First-principles data

- bare Cu2O(111), ordered monolayer of the amine C6H7N (R-NH2 → RNH2*, R = phenyl): rev-vdW-DF2 (remark: not checked against measurements; a non-stoichiometric surface may be more stable; a small difference, which magnifies errors; at one density or more, not every molecule is bonded to the surface; at one density or more, includes a rearrangement of the surface) reaction energy per added molecule (on going from 3.23 to 4.84 per nm², negative if favourable) -0.6 eV
- bare W(110) surface, inhibitor layer of imidazole (bound by imidazole → C3H3N2* + ½ H2), 1.48 nm² supercell: r2SCAN+rVV10 (remark: this method missed its lab check on layers' densities and losses) reaction energy per added molecule (from 4 to 4.7 per nm²) -1.60 eV, reaction energy per added molecule (from 4.7 to 5.4 per nm²) -0.99 eV, reaction energy per added molecule (from 5.4 to 6.1 per nm²) -0.48 eV, reaction energy per added molecule (from 6.1 to 6.7 per nm²) 0.87 eV
- amorphous Al2O3 with 7.2 OH per nm², inhibitor layer of HCOOH (bound by HCOOH + OH* → CHO2* + H2O), 1.11 nm² cell: HSE06-D3(BJ)//r2SCAN+rVV10 (remark: r2SCAN+rVV10 missed its lab check on layers' densities and losses; one patch of a glass that a learned potential made; sensitive to the site; the slab has a lower form) reaction energy per added molecule (from 0 to 0.9 per nm²) -0.76 eV, reaction energy per added molecule (from 0.9 to 1.8 per nm²) -0.66 eV, reaction energy per added molecule (from 1.8 to 2.7 per nm²) -0.07 eV, reaction energy per added molecule (from 2.7 to 3.6 per nm²) -0.39 eV, reaction energy per added molecule (from 3.6 to 4.5 per nm²) -0.02 eV, reaction energy per added molecule (from 4.5 to 5.4 per nm²) 0.46 eV
- pristine Co(0001), ordered monolayer of the phosphonic acid C12H27O3P (R-PO(OH)2 → RPO3* + H2, R = dodecyl): r2SCAN+rVV10 on rev-vdW-DF2 geometries (remark: not checked against measurements; a small difference, which magnifies errors) reaction energy per added molecule (on going from 3.17 to 3.81 per nm², negative if favourable) -0.2 eV, reaction energy per added molecule (on going from 3.81 to 4.76 per nm², negative if favourable) -6.9 eV
- bare Ru(0001) surface, inhibitor layer of acetone (bound by acetone → C3H5O* + ½ H2), 1.57 nm² supercell: optB88-vdW//r2SCAN+rVV10 (remark: r2SCAN+rVV10 missed its lab check on layers' densities and losses) reaction energy per added molecule (from 4.4 to 5.1 per nm²) -0.14 eV
- WO3(001) (monoclinic, clean surface), ordered monolayer of the thiol C2H6S (R-SH → RS* + H*, R = ethyl, H* on a surface anion): r2SCAN+rVV10 on rev-vdW-DF2 geometries (remark: not checked against measurements; a small difference, which magnifies errors; at one density or more, protons moved, so the layer isn't quite the equation's product) reaction energy per added molecule (on going from 1.84 to 3.69 per nm², negative if favourable) -1.2 eV
- bare TiSi2 (C54) (001), inhibitor layer of ethanol (bound by EtOH → C2H5O* + H*), 1.57 nm² supercell: r2SCAN+rVV10 (remark: this method missed its lab check on layers' densities and losses; the slab has a lower form) reaction energy per added molecule (from 0 to 0.6 per nm²) -2.10 eV, reaction energy per added molecule (from 0.6 to 1.3 per nm²) -2.19 eV, reaction energy per added molecule (from 1.3 to 1.9 per nm²) -2.12 eV, reaction energy per added molecule (from 1.9 to 2.6 per nm²) -1.92 eV, reaction energy per added molecule (from 2.6 to 3.2 per nm²) -2.05 eV, reaction energy per added molecule (from 3.2 to 3.8 per nm²) -1.67 eV
- bare Mo(110), inhibitor layer of thiophene (bound by thiophene → C4H4S*), 1.54 nm² cell: optB88-vdW//r2SCAN+rVV10 (remark: r2SCAN+rVV10 missed its lab check on layers' densities and losses) reaction energy per added molecule (from 0 to 0.7 per nm²) -3.99 eV, reaction energy per added molecule (from 0.7 to 1.3 per nm²) -3.94 eV, reaction energy per added molecule (from 1.3 to 2 per nm²) -3.85 eV
- bare Cu(111), ordered monolayer of the alkyne C14H26 (R-C≡CH → RCC* + ½ H2, R = dodecyl): BEEF-vdW on rev-vdW-DF2 geometries (remark: not checked against measurements; a small difference, which magnifies errors) reaction energy per added molecule (on going from 3.64 to 4.55 per nm², negative if favourable) -1.1 eV, reaction energy per added molecule (on going from 4.55 to 5.21 per nm², negative if favourable) 0.2 eV
- (111) face of Si with one Si–H bond per top-layer atom, ordered monolayer of the alkene C12H7F17 (Si-H* + R-CH=CH2 → Si-CH2CH2R*, R = 1H,1H,2H,2H-perfluorodecyl): BEEF-vdW on rev-vdW-DF2 geometries (remark: not checked against measurements; a small difference, which magnifies errors) reaction energy per added molecule (on going from 2.23 to 2.61 per nm², negative if favourable) -2.0 eV, reaction energy per added molecule (on going from 2.61 to 3.13 per nm², negative if favourable) -2.2 eV
- TiN (100), bare, inhibitor layer of chlorotrimethylsilane (bound by SiMe3Cl → SiC3H9* + Cl*), 1.78 nm² supercell: RPBE//r2SCAN+rVV10 (remark: r2SCAN+rVV10 missed its lab check on layers' densities and losses; its electronic state is in doubt) reaction energy per added molecule (from 0 to 0.6 per nm²) 0.31 eV, reaction energy per added molecule (from 0.6 to 1.1 per nm²) 0.63 eV, reaction energy per added molecule (from 1.1 to 1.7 per nm²) 1.21 eV, reaction energy per added molecule (from 1.7 to 2.2 per nm²) 2.08 eV, reaction energy per added molecule (from 2.2 to 2.8 per nm²) 4.83 eV
- amorphous SiO2 surface bearing 4.1 OH groups per nm², inhibitor layer of FC6H4NH2 (bound by FC6H4NH2 + OH* → C6H5NF* + H2O), 1.45 nm² supercell: rev-vdW-DF2//r2SCAN+rVV10 (remark: r2SCAN+rVV10 missed its lab check on layers' densities and losses; one patch of a glass that a learned potential made; the slab has a lower form; this layer may not form) reaction energy per added molecule (from 0 to 0.7 per nm²) 0.04 eV, reaction energy per added molecule (from 0.7 to 1.4 per nm²) 0.17 eV, reaction energy per added molecule (from 1.4 to 2.1 per nm²) 0.10 eV, reaction energy per added molecule (from 2.1 to 2.8 per nm²) 0.29 eV
- HfO2(-111) (monoclinic, clean surface), ordered monolayer of the sulfonic acid C4H10O3S (R-SO3H → RSO3* + H*, R = butyl, H* on a surface anion): optB88-vdW on rev-vdW-DF2 geometries (remark: not checked against measurements; a small difference, which magnifies errors) reaction energy per added molecule (on going from 2.29 to 4.58 per nm², negative if favourable) -2.0 eV
- a-MoO3 surface (4.1 OH nm⁻²) representing the native oxide of molybdenum, inhibitor layer of ethanol (bound by EtOH + OH* → C2H5O* + H2O), 1.46 nm² supercell: ωB97M-V//r2SCAN+rVV10 (remark: r2SCAN+rVV10 missed its lab check on layers' densities and losses; one patch of a glass that a learned potential made) reaction energy per added molecule (from 0 to 0.7 per nm²) -0.34 eV, reaction energy per added molecule (from 0.7 to 1.4 per nm²) -0.21 eV, reaction energy per added molecule (from 1.4 to 2 per nm²) -0.03 eV, reaction energy per added molecule (from 2 to 2.7 per nm²) -0.01 eV, reaction energy per added molecule (from 2.7 to 3.4 per nm²) 0.14 eV, reaction energy per added molecule (from 3.4 to 4.1 per nm²) 0.43 eV
- pristine Au(111), ordered monolayer of the phosphonic acid C12H27O3P (R-PO(OH)2 → RPO3* + H2, R = dodecyl): optB88-vdW on rev-vdW-DF2 geometries (remark: not checked against measurements; without the herringbone reconstruction; a small difference, which magnifies errors) reaction energy per added molecule (on going from 3.43 to 3.92 per nm², negative if favourable) -0.5 eV, reaction energy per added molecule (on going from 3.92 to 4.58 per nm², negative if favourable) -0.1 eV
- pristine Ta(110), ordered monolayer of the phosphonic acid C12H27O3P (R-PO(OH)2 → RPO3* + H2, R = dodecyl): BEEF-vdW on rev-vdW-DF2 geometries (remark: not checked against measurements; a small difference, which magnifies errors) reaction energy per added molecule (on going from 3.72 to 4.35 per nm², negative if favourable) -4.0 eV, reaction energy per added molecule (on going from 4.35 to 5.21 per nm², negative if favourable) -0.7 eV